At the GW (G0W0 from HSE06) level, CuInSnTe₄ (space group I-4) shows a calculated band-gap energy of 1.38 eV.